First-principles data

Compound & Symmetry & System & Functional & Result \\
\hline
BaBi2O4 & R-3m, #166 & atomically thin sheet, 3L & rVV10 & effective mass of electrons 2.48 m₀ \\
VGeSb & P4/nmm, #129 & (100) slab, 5.4 Å thin film & PET-OMat-S (machine-learned potential) & surface energy 1.24 J/m² \\
ZrNi3S3 & R-3, #148 & - & vdW-DF & near-Fermi-level density of states (DOS, window half-width ≈ 0.4 eV) 0.750 states/eV per atom; spin polarization P close to the Fermi level -10.13 %; largest atomic spin magnetic moment 0.237 μ_B \\
La4SnPbO10 & P2/m, #10 & - & DFT-PBEsol & static ε_r 24.4 \\